DFT results

Q: What does r²SCAN+D3 give for corundum (aluminium oxide)?
A: The elastic constant C33 is 511 GPa, the elastic constant C44 is 155 GPa and the elastic constant C66 is 171 GPa.
Experiment gives it a C33 of 491.1 GPa (sapphire, single crystal, 298 K, pulse-echo and cw resonance), a C44 of 146 GPa (sapphire, 293 K) and a C66 of 168 GPa (corundum, single crystal, adiabatic).

Q: What does optB88-vdW give for Be2SiO4 (beryllium orthosilicate) in R-3, No. 148?
A: The elastic constant C33 is 382 GPa, the elastic constant C44 is 85.8 GPa and the elastic constant C66 is 89.7 GPa.
When it is measured, the C33 is 391 GPa (phenacite, single crystal, 298 K) and the C44 is 91.4 GPa (phenacite, single crystal, 298 K).